{"compound": "FeCo6Ni5", "space_group": "P3m1", "method": "r²SCAN", "density of states within about 0.4 eV of the Fermi level [states/eV per atom]": 0.805, "spin polarisation near the Fermi level [%]": -66.20, "largest spin moment on one atom [μB]": 2.890}
{"compound": "FeZn", "space_group": "Pm-3m", "method": "r²SCAN", "remark": "doubtful", "volume [Å³ per atom]": 12.8}
{"compound": "Hf2TiGeO8", "space_group": "P2", "method": "GGA-PBEsol", "remark": "doubtful", "hole mass (harmonic mean over directions) [m_e]": 2.336}
{"compound": "MgYGaSnN4", "space_group": "Pm", "system": "on the lattice of MgInGaSnN4", "method": "GGA-PBEsol", "bulk modulus [GPa]": 154}